Task: estimate the LDA result for Cu3PS4 (Pm, monoclinic) (+1.6% biaxial strain in the (001) plane, other dimensions held).
Answer: N(E) within ~0.2 eV of EF 0.380 states/eV per atom, energy relative to the unstrained structure 6.153 meV/atom and half-trace of the in-plane stress tensor (compression negative) 3.535 GPa

Task: estimate the PBEsol result for NiAs-type MoN (P63/mmc) (+1.5% uniaxial strain along [11-20]).
Answer: N(E) within ~0.2 eV of EF 0.466 states/eV per atom, Fermi-surface average of vF 6.908 10⁵ m/s, energy relative to the unstrained structure 3.125 meV/atom and uniaxial tensile stress (negative in compression) 7.257 GPa

Q: What does BLYP give for Zn2SrGe2 (I4/mmm, tetragonal)?
A: The N(E) within ~0.2 eV of EF is 0.257 states/eV per atom.

Q: What does LDA give for Sr2TiMnO6 (P4/mmm) (+2% uniaxial strain along [100]) (remark: not the ground state; doubtful)?
A: The N(E) within ~0.2 eV of EF is 0.127 states/eV per atom and the spin polarization near EF is 90.53 %.

Task: estimate the PBEsol result for NiZnTe2 (P-3m1, trigonal).
Answer: N(E) within ~0.2 eV of EF 0.580 states/eV per atom and Fermi-surface average of vF 6.137 10⁵ m/s

Task: estimate the LDA result for TiMoSe2S2 (P-6m2) (-3% biaxial strain in the (0001) plane, other dimensions held).
Answer: N(E) within ~0.2 eV of EF 0.307 states/eV per atom

Task: estimate the PBEsol result for Co2TiZrSi4 (Pm, monoclinic) (+2% biaxial strain in the (100) plane).
Answer: N(E) within ~0.2 eV of EF 0.527 states/eV per atom, energy relative to the unstrained structure 10.24 meV/atom and half-trace of the in-plane stress tensor (compression negative) 6.046 GPa

Task: estimate the PBEsol result for B2 AlRh.
Answer: N(E) within ~0.2 eV of EF 0.266 states/eV per atom and Fermi-surface average of vF 5.735 10⁵ m/s

Task: estimate the PBE+D3(BJ) result for MoTiS4 (P-6m2, hexagonal) (-4.5% biaxial strain in the (0001) plane, other dimensions held).
Answer: N(E) within ~0.2 eV of EF 0.187 states/eV per atom, energy relative to the unstrained structure 62.40 meV/atom and half-trace of the in-plane stress tensor (compression negative) -13.17 GPa

Q: What does PBEsol give for Pt6RhIr (P-6m2, hexagonal)?
A: The N(E) within ~0.2 eV of EF is 1.836 states/eV per atom.

Task: estimate the AM05 result for Zr3CN2 (P-3m1, trigonal).
Answer: N(E) within ~0.2 eV of EF 0.294 states/eV per atom

Task: estimate the PBE result for infinite-layer CuCaO2 (+3.6% biaxial strain in the (001) plane, other dimensions held).
Answer: N(E) within ~0.2 eV of EF 0.243 states/eV per atom, Fermi-surface average of vF 5.243 10⁵ m/s, energy relative to the unstrained structure 38.99 meV/atom and half-trace of the in-plane stress tensor (compression negative) 13.03 GPa